1. beryllium-doped Hf₀.₅Zr₀.₅O₂ in the polar Pca2_1 phase, Be on 3.12% of cation sites with compensating V_O on 1.56% of O sites, ε_xx = ε_yy = -2% referred to the polar phase's (001) plane, this phase's own lowest-energy orientation, one SQS realization, Zr₁₆Hf₁₅BeO₆₃: r2SCAN+rVV10 (remark: not checked against measurements) energy relative to the polar o-phase (Pca2_1) film -25.1 meV per formula unit